Simulation summary

[PBEsol on HSE06 geometries] 3C-SiC (F-43m), Be on Si's site, 3C polytype, charge 0, spin 1, about C2v symmetry, nucleus: Si with 4 C at 1.86 to 1.89 Å, 3.66 Å from the atom with the most spin, mean of 2 alike (remark: the isotropic part lacks core polarization): isotropic ²⁹Si hyperfine coupling a = 2.71 MHz, axial ²⁹Si hyperfine coupling b (A∥ = a + 2b) = -0.23 MHz
[DD-PBE0 on HSE06 geometries] diamond cubic Si (Fd-3m), Ag on Si's site next to interstitial H, charge 0, spin 1, about C3v symmetry, nucleus: Si with 3 Si at 2.32 to 2.33 Å and 1 Ag at 2.44 Å, with the most spin, mean of 3 alike (remark: not fully relaxed; the isotropic part lacks core polarization): isotropic ²⁹Si hyperfine coupling a = -35.7 MHz, axial ²⁹Si hyperfine coupling b (A∥ = a + 2b) = -17.1 MHz